Simulation summary

According to r²SCAN+rVV10, LiBa<sub>2</sub>BiSe (P6<sub>3</sub>/mmc) has a V/N of 34.2 Å^3/atom.